First-principles data

- clean (110) surface of molybdenum, C atom (bonded to 3 H and Pt, and to Mo of the surface) of intact adsorbed Pt(MeCp)Me3, coverage 0.89 per nm²: r²SCAN ΔSCF on r²SCAN+rVV10 geometries (remark: not checked against measurements; partly dissociated, with a bond stretched by over 18%) ΔBE(C 1s) vs. C bonded to 3 H and Pt in MeCpPtMe3(g), after adding the work function Φ of the adsorbate-free surface -0.92 eV, initial-state part of the C 1s shift (relative to C bonded to 3 H and Pt in gaseous Pt(MeCp)Me3, after adding the adsorbate-free surface's work function) 1.49 eV, final-state (screening) part of the C 1s shift (relative to C bonded to 3 H and Pt in gaseous Pt(MeCp)Me3, after adding the adsorbate-free surface's work function) -2.41 eV
- bare W(110), C atom (in C3H9Si; bonded to 3 H and Si, and to W of the surface; one of 2 alike) of reacted SiHMe3 (split into C3H9Si (on W) and H (on W)), coverage 0.88 per nm²: RPBE ΔSCF on r²SCAN+rVV10 geometries (remark: not checked against measurements; other products may be lower) core-level C 1s binding-energy shift (relative to C bonded to 3 H and Si in gaseous SiHMe3, after adding the adsorbate-free surface's work function) -1.31 eV
- clean (0001) surface of ruthenium, C atom (bonded to H, 2 C and Hf, and to Ru of the surface; one of 5 alike) of intact adsorbed HfCp2Me2, coverage 0.99 per nm²: PBEsol ΔSCF on r²SCAN+rVV10 geometries (remark: not checked against measurements; at best metastable, as a reacted form is lower) core-level C 1s binding-energy shift (relative to C bonded to H, 2 C and Hf in gaseous HfCp2Me2, after adding the adsorbate-free surface's work function) -0.14 eV
- hydroxylated m-HfO$_2$(-111) slab with 2.3 singly coordinated and 2.3 bridge-bonded OH groups per nm² of surface, C atom (in CHO2; bonded to H and 2 O) of reacted HCOOH (split into CHO2 (on Hf) and H (on O)), coverage 0.76 per nm²: r²SCAN ΔSCF on r²SCAN+rVV10 geometries (remark: not checked against measurements; other products may be lower; less sure, as electrons probably drifted into a level that the hole pulls down) C 1s core-electron binding energy shift (ΔCEBE) from C attached to H and 2 O in gaseous HCOOH -1.80 eV, final-state (screening) part of the C 1s shift (relative to C bonded to H and 2 O in gaseous HCOOH) -2.17 eV
- hydroxylated α-Al2O3(0001), with 15.3 bridging OH per nm², C atom (in C3H9HfO3; bonded to 3 H and O; one of 3 alike) of the adsorbed product of the step O-H* + Hf(OMe)4 → O-Hf(OMe)3* + MeOH, coverage 0.73 per nm²: HSE06 ΔSCF on r²SCAN+rVV10 geometries (remark: not checked against measurements; the product may have lower forms) C 1s XPS chemical shift from C bound to 3 H and one O in gas-phase hafnium(IV) methoxide -1.62 eV
- clean (0001) surface of cobalt, C atom (bonded to H and 2 O) of intact adsorbed HCOOH, coverage 1.19 per nm²: RPBE ΔSCF on r²SCAN+rVV10 geometries (remark: not checked against measurements) C 1s core-level shift relative to C bonded to H and 2 O in gas-phase HCOOH, with the work function of the adsorbate-free surface added -3.42 eV
- α-cristobalite SiO$_2$(101) slab with single (Q3) silanols at a coverage of 4.9 nm⁻², C atom (in C8H8O2Ru; bonded to O and Ru; one of 2 alike) of the adsorbed product of the step Ru(chd)(CO)3 → Ru(chd)(CO)2* + CO (chd = 1,3-cyclohexadiene), coverage 0.61 per nm²: HSE06 ΔSCF on r²SCAN+rVV10 geometries (remark: not checked against measurements; the product may have lower forms) core-level C 1s binding-energy shift (relative to C bonded to O and Ru in gaseous Ru(chd)(CO)3) -1.01 eV
- bare C54-TiSi2(001), C atom (bonded to 3 H and C) of intact adsorbed Pt(MeCp)Me3, coverage 0.64 per nm²: PBEsol ΔSCF on r²SCAN+rVV10 geometries (remark: not checked against measurements; the thin slab distorts; the surface is metastable, as it has a lower form; partly dissociated, with a bond stretched by over 18%; at best metastable, as a reacted form is lower) core-level C 1s binding-energy shift (relative to C bonded to 3 H and C in gaseous Pt(MeCp)Me3, after adding the adsorbate-free surface's work function) -1.84 eV
- bare β-Si3N4(0001), C atom (bonded to 3 H and C; C-C 1.52 Å) of intact adsorbed acetylacetone (enol), coverage 0.67 per nm²: PBEsol ΔSCF on r²SCAN+rVV10 geometries (remark: not checked against measurements; the surface is metastable, as it has a lower form; at best metastable, as a reacted form is lower) ΔBE(C 1s) vs. C bonded to 3 H and C in Hacac(g) (heavy neighbor at 1.49 Å) -0.48 eV
- clean (110)-oriented RuAl surface, C atom (bonded to 3 H and Si) of intact adsorbed SiMeCl3, coverage 1.00 per nm²: PBEsol ΔSCF on r²SCAN+rVV10 geometries (remark: not checked against measurements; at best metastable, as a reacted form is lower) core-level C 1s binding-energy shift (relative to C bonded to 3 H and Si in gaseous SiMeCl3, after adding the adsorbate-free surface's work function) -1.18 eV
- SiO$_2$-covered 4H-SiC(11-20), C atom (bonded to 1 O at 1.45 Å and 3 Si at 1.86 to 1.92 Å; 2.2 Å from the defect's centre; 0.7 Å into the 4H-SiC from the interface) at a Si dangling bond (backed by three C) with added F (charge 0; 0.2 Å into the 4H-SiC from the interface) in a stack: r²SCAN ΔSCF on HSE06 geometries (remark: atoms' shifts narrowly missed their lab check; one small model of the interface) C 1s binding energy shift with respect to the same atom without the defect 0.04 eV
- InGaZnO$_4$ (amorphous, bare surface), C atom (bonded to H, 2 C and Co; one of 5 alike) of intact adsorbed CoCp(CO)2, coverage 0.86 per nm²: r²SCAN ΔSCF on r²SCAN+rVV10 geometries (remark: not checked against measurements; one small patch, and a learned potential made the glass; a bond of the surface opens) core-level C 1s binding-energy shift (relative to C bonded to H, 2 C and Co in gaseous CoCp(CO)2) -0.15 eV, initial-state part of the C 1s shift (relative to C bonded to H, 2 C and Co in gaseous CoCp(CO)2) 0.92 eV, final-state (screening) part of the C 1s shift (relative to C bonded to H, 2 C and Co in gaseous CoCp(CO)2) -1.07 eV
- Cl/Si(100)-(2×1) (1 ML, one Cl per dimer atom), C atom (in C2H6Ga; bonded to 3 H and Ga; one of 2 alike) of reacted GaMe3 (split into C2H6ClGa (with Cl from the slab, with no bond to the surface) and CH3 (on Si)), coverage 0.85 per nm²: HSE06 ΔSCF on r²SCAN+rVV10 geometries (remark: not checked against measurements; other products may be lower) shift in carbon 1s binding energy from that of carbon bonded to 3 H and Ga in trimethylgallium vapour -0.36 eV
- bare cubic TaN(100), distorted, C atom (bonded to 3 H and N; one of 2 alike) of intact adsorbed SiMe3(NMe2), coverage 0.65 per nm²: RPBE ΔSCF on r²SCAN+rVV10 geometries (remark: not checked against measurements; the thin slab distorts; the surface is metastable, as it has a lower form; the slab is probably too thin, so it may be 0.4 eV off; at best metastable, as a reacted form is lower; the hole is probably overscreened in this small cell) C 1s binding energy plus the adsorbate-free surface's work function, minus the 1s binding energy of C bonded to 3 H and one N in gas-phase Me3SiNMe2 -1.05 eV
- clean CoSi$_2$(111) surface with Si–Co–Si trilayer termination, C atom (in C5MoO5; bonded to O and Mo; one of 5 alike) of reacted Mo(CO)6 (split into C5MoO5 (on Co and Si) and CO (on Co)), coverage 0.91 per nm²: RPBE ΔSCF on r²SCAN+rVV10 geometries (remark: not checked against measurements; other products may be lower) chemical shift ΔE$_b$ of the C 1s photoelectron line after adding the work function of the surface without adsorbates, taking C attached to O and Mo in gas-phase Mo hexacarbonyl as zero -2.14 eV
- bare Cu(100), C atom (bonded to 3 H and C) of intact adsorbed EtOH, coverage 0.99 per nm²: r²SCAN ΔSCF on r²SCAN+rVV10 geometries (remark: not checked against measurements; the hole is probably overscreened in this small cell) core-level C 1s binding-energy shift (relative to C bonded to 3 H and C in gaseous EtOH, after adding the adsorbate-free surface's work function) -1.11 eV, final-state (screening) part of the C 1s shift (relative to C bonded to 3 H and C in gaseous EtOH, after adding the adsorbate-free surface's work function) -2.20 eV